BEEF-vdW on rescaled rev-vdW-DF2 geometries predicts that N in place of one Si atom 4.5 Å below the Si-terminated hexagonal MoSi2(10-11) surface (N displaced from the lattice site after relaxation) (remark: the same calculation in rev-vdW-DF2 missed its lab check on pure metals) has a ΔE_sub (N from NH3(g) − 3/2 H2(g), Si to Si(s)) of 3.90 eV.
r2SCAN+rVV10 predicts that FE PbTiO3 (tetragonal, P4mm, (001) orientation) contacted on both sides by TiN(001) electrodes shorted together (17 cation planes thick, ending in PbO, rock-salt TiN strained to fit the film, abrupt single-domain model) (remark: not checked against measurements; the electrode is strained by up to 8.1%; carriers spilled into the film in r2SCAN+rVV10, so barriers and fields reflect a pinned band edge, not the interface) has an out-of-plane electric field in the film (negative when opposite to the polarization) of 0.2 MV/cm.
r2SCAN on r2SCAN+rVV10 geometries gives the reaction Si-O + H2O → Si-OH + H-O of one molecule with one Si-O bond in Hf2Si2O5N2 in non-crystalline form (one bond chosen as representative, 1.59 Å long, coordination 3 O + 1 N at the attacked Si and 2 Si at the leaving O, angle at that O 171°) (remark: barely checked against measurements; a learned potential made the glass; other bonds change too; probably about 0.2 eV too low, to judge by coupled cluster on molecules; the search is unsure in glasses with a metal; the highest of 2 saddles; includes the molecule's move from another atom, where it may react more easily; the attacked bond doesn't fully break; a higher saddle may lie on the way) an activation energy relative to the molecule's lowest-energy state next to the bond of 2.81 eV.
r2SCAN+rVV10 predicts that the reaction Si-H* + MoO2Cl2 → Si-Cl* + MoHO2Cl on H-terminated 4H-SiC(0001) (one H per surface Si atom) (0.98 nm² supercell) (remark: on the hexagonally stacked one of this polytype's two terraces) has a d_TS(Si–Cl) of the bond formed in the reaction of 2.59 Å, a d_TS(Mo–H) of the bond formed in the reaction of 1.87 Å, a Si–H separation at the saddle point for the bond that breaks of 1.81 Å and a lower bound on the imaginary frequency of the transition state of 124 cm^-1.